compound, symmetry, case, functional, remark, result
isolated neutral Be–Ir diatomic system, -, "positive sign corresponds to δ+ on Ir, lowest electronic state obtained", scalar-relativistic r2SCAN, -, net electric dipole at a pair distance of 0.45 Å -1.12 D; net electric dipole at a pair distance of 0.5 Å -1.02 D; net electric dipole at a pair distance of 0.6 Å -0.92 D; net electric dipole at a pair distance of 0.7 Å -1.06 D; net electric dipole at a pair distance of 0.8 Å -1.51 D; net electric dipole at a pair distance of 0.9 Å -1.96 D
bare Co(0001), -, "reaction hexyne → C6H9* + H* (by C-H scission; hexyne = 3-hexyne), 0.84 nm² cell, gas at 10 Pa", transition-state theory on optB88-vdW//r2SCAN+rVV10, r2SCAN+rVV10 missed its lab check on sticking probabilities; assumes that the H is carried off, "log10(r_net / s⁻¹) per site at 150 °C, competing reactions neglected 4.5; log10(r_net / s⁻¹) per site at 250 °C, competing reactions neglected 4.4; log10(r_net / s⁻¹) per site at 350 °C, competing reactions neglected 4.4; log10(r_net / s⁻¹) per site at 450 °C, competing reactions neglected 4.3"
diamond cubic elemental silicon, Fd-3m, "Fe on a lattice site (Fe_Si), charge +1, spin 3/2, about Cs symmetry, nucleus: Si with 3 Si at 2.32 to 2.37 Å and 1 Fe at 2.39 Å, 2.39 Å from the atom with the most spin, mean of 2 alike", DD-PBE0 on HSE06 geometries, "not fully relaxed; may be spin-contaminated; not a gapped ground state in this method; sensitive to the k-mesh; rough, as it's sensitive to the k-mesh; the isotropic part lacks core polarization", ²⁹Si isotropic hyperfine coupling constant 23.4 MHz; anisotropic ²⁹Si hyperfine constant b (A∥ = a + 2b) 3.97 MHz
F at the Σ13 (510)[001] symmetric tilt grain boundary in bcc Mo, -, "interstitial, 1.32 solute atoms per nm²", DFT (r2SCAN), -, shortest fluorine-molybdenum distance 2.12 angstrom; Bader charge of the F solute -0.82 e; expansion normal to the boundary relative to the clean boundary 0.17 angstrom
Ga dangling bond back-bonded to three N atoms near the interface of SiO2 on the polar faces of GaN, -, "0.7 Å into the GaN from interface 1, the Ga face, (0001), of GaN against SiO2, total charge 0, reaction: Ga• + H2O → Ga-OH + H", r2SCAN+rVV10, "one path at one site in one model; the released atom ends up bonded, not free; not checked against measurements", relative energy of the initial state (zero: separated neutral dangling bond and H2O gas molecule) -1.70 eV
AsH3 on bare C-type (bixbyite) Y2O3(111), -, "molecular adsorbate, areal density 0.52 nm⁻²", r2SCAN+rVV10, "at best metastable, as a reacted form is lower in r2SCAN+rVV10", "deformation energy of the surface 0.02 eV; E(adsorbate in adsorbed geometry) − E(relaxed free adsorbate) 0.02 eV; interaction term of the adsorption energy, with adsorbate and surface in their deformed geometries -0.62 eV; adsorption energy contribution from nonlocal vdW correlation -0.17 eV; ΔZPE of adsorption 0.05 eV; harmonic wavenumber of the highest-frequency adsorbate mode 2270 cm⁻¹"
gas-phase reaction SiH2(NHtBu)2 + H2O → SiH(NHtBu)2(OH) + H2, -, -, CCSD(T)//PBE0-D3(BJ), not checked against measurements; the barrier from the reactants' complex may be much higher, "one-step enthalpic barrier at 298 K, measured from the isolated reactants 126.4 kJ mol⁻¹"
CH3CH(CH3)NCCH3(ads) → CH3CH(CH3)NCCH2(ads) + H(ads) on NiSi(111) with mixed Ni/Si termination, -, -, harmonic transition-state theory on RPBE//rev-vdW-DF2, -, "log10(k1/s⁻¹), forward step, T = 200 °C 0.3; log10(k1/s⁻¹), forward step, T = 300 °C 2.4; log10(k1/s⁻¹), forward step, T = 400 °C 4.0; log10 of the reverse rate constant in s⁻¹ at 300 °C, per site at unit coverages 3.9"
low-cristobalite SiO2 (101) facet terminated by single silanols at 4.9/nm², -, "O atom (in C6H21HfN3O4Ta; bonded to H and Ta; donating an H bond to O; one of 3 alike) of the adsorbed product of the step Ta-O-H* + Hf(NMe2)4 → Ta-O-Hf(NMe2)3* + HNMe2 (earlier: TaCl5 binds at O-H and loses Cl as HCl, then H2O replaces the grafted group's Cl with OH, releasing HCl (four times)), θ = 0.61 nm⁻²", r2SCAN ΔSCF on r2SCAN+rVV10 geometries, "its lab check passed, but had no case like this; the product may have lower forms", binding energy Eb of the oxygen 1s level with respect to the vacuum level of the surface without adsorbates (calibrated to one measured line) 536.77 eV; EB(O 1s) − EB(substrate O 1s) -1.21 eV; initial-state component of the O 1s binding energy shift with respect to the substrate line -0.64 eV; final-state contribution to the O 1s core-level shift relative to the substrate peak -0.57 eV
"loss of one H atom from adsorbed CH2CO to the Ru(10-11) surface, leaving CHCO* and H*", -, -, r2SCAN+rVV10//rev-vdW-DF2, not checked against measurements, reaction energy for separately adsorbed reactants and products -0.34 eV
"In-Ga-Zn oxide (amorphous, 2:1:2 metal atomic ratio)", -, "Zn atom (bonded to 5 O; 3.98 Å from the defect) at an O vacancy (charge 0; the missing O was bonded to 2 In, 1 Ga and 1 Zn; nearest metals Zn at 1.5 Å, In at 1.9 Å, Ga at 2.5 Å, In at 2.6 Å and Zn at 3.1 Å)", LAK on r2SCAN geometries, such values missed their lab check; a learned potential made the glass, ⁶⁷Zn quadrupolar coupling constant C_Q 14.8 MHz
amorphous WO3 with 4.1 OH per nm² (a model of tungsten's native oxide), -, "bis(2,4-dimethylpentadienyl)ruthenium adsorbed, 1.46 nm² cell", HSE06-D3(BJ)//r2SCAN+rVV10, not checked against measurements; one patch of a glass that a learned potential made, non-dissociative adsorption energy (negative if bound) -1.24 eV
an isolated pair of neutral Ti and Xe atoms, -, "lowest electronic state found, spin-unrestricted", scalar-relativistic LDA, unlike r2SCAN's, excess of α over β electrons at an interatomic distance of 0.3 Å 2; excess of α over β electrons at an interatomic distance of 0.35 Å 2; excess of α over β electrons at an interatomic distance of 1.5 Å 2; excess of α over β electrons at an interatomic distance of 1.8 Å 2; excess of α over β electrons at an interatomic distance of 2 Å 2
gas-phase EI fragmentation MoHF2 + e⁻ → [MoF2]⁺ + H + 2e⁻, -, -, PBE0-D3(BJ)//ωB97X-D3(BJ), not checked against measurements, 0 K thermochemical limit for the reaction 11.37 eV
a-HfO2 with an areal fluorine density of 6.7×10¹⁴ cm⁻², -, "reaction Hf* + 4 F* + CH3OH(g) → Hf vacancy + HfF3(OCH3)(g) + HF(g) at a top Hf atom (originally bonded to 5 F and 1 O), 1.19 nm^2 surface supercell", ωB97M-V//r2SCAN+rVV10, "r2SCAN+rVV10 missed its lab check on which materials etch; one patch of a glass that a learned potential made; the surface is metastable, as it has a lower form", total reaction energy per atom removed 4.82 eV
"(Zn, Zr)-codoped w-AlN with Zn on 16.7% and Zr on 16.7% of cation sites", -, "(0001) film, -3% epitaxial strain, one Al32Zn8Zr8N48 SQS supercell", r2SCAN+rVV10, not checked against measurements, "ε11^S (static, ⊥ c) 9.99; κ33 (static, fixed strain) 12.62"
bilayer of MoSSe (S-Mo-Se from the bottom) on WSe2 with its upper layer shifted 5/6 of the cell's long diagonal from AbA AbA stacking, -, "sites lettered from the bottom, anions in capitals, strained to a common lattice, AbA BcB is at 1/3", r2SCAN+rVV10, not checked against measurements, stacking energy relative to AbA BcB 49.69 meV per unit cell; d_int (distance between the layers' facing atomic planes) 3.525 angstrom; potential step ΔV (upper minus lower vacuum) 654.5 mV
anatase-phase TiO2 in which tin replaces 1 of the titanium atoms in 8 formula units, -, "epitaxial (001) film, 0% in-plane biaxial strain, P-42m symmetry", DFT-LDA, not checked against measurements, E(strained) − E(stress-free) 0.0 meV per formula unit; ½(σ11 + σ22) in the film plane (positive when tensile) 0.0 GPa
gas-phase reaction PF3 + H2O → PF2(OH) + HF, -, -, r2SCAN-D4//PBE0-D3(BJ), not checked against measurements; the barrier from the reactants' complex may be much higher, "one-step enthalpic barrier at 298 K, measured from the isolated reactants 121.8 kJ mol⁻¹"
gaseous SiCl2(OSiH3)(CH2CH2CH3), -, -, ωB97X-D3(BJ), -, magnitude of the dipole moment 1.61 D
the gas-phase dissociation CFI3 → CFI2 + I, -, -, PBE0-D3(BJ)//ωB97X-D3(BJ), not checked against measurements, D_0 1.74 eV
gaseous GaMe(NH2), -, name: amido(methyl)gallium, ωB97M-V without VV10//ωB97X-D3(BJ), not checked against measurements, mean static electronic polarizability ⟨α⟩ 9.01 Å3
nickel disilicide, -, "B-steps, running along a close-packed direction with triangular microfacets, on the (111) surface, fluorite structure, unreconstructed, terrace ending in a whole Si-Ni-Si layer, one layer high, from the vicinal (331) surface with terraces 7.7 Å wide, third lowest-energy edge termination in PBEsol at midway chemical potentials, whose least coordinated atom is Si with 4 neighbours, with 1 more Si atom per period than the crystal and its terraces would have, for the Si atom with 4 neighbours within 2.80 Å", DFT (PBEsol), -, outward relaxation perpendicular to the vicinal surface relative to the bulk-terminated position 0.00 angstrom; mean signed deviation of bond lengths from their bulk values -4.3 %
solid Pt(C8H5F3NO)2 (C8H5F3NO has SMILES [O-]C(=Cc1ccccn1)C(F)(F)F), -, "P-1 phase, molecular solid, 2 formula units in each primitive cell", r2SCAN-D4//rev-vdW-DF2, the same calculation in rev-vdW-DF2 missed its lab check on differences between like compounds, sublimation energy excluding zero-point and thermal contributions 143.3 kJ mol⁻¹; estimated sublimation enthalpy ΔH_sub at 298 K (static ΔE_sub − 2RT) 138.3 kJ mol⁻¹; D4 dispersion correction to the static sublimation energy 90.5 kJ mol⁻¹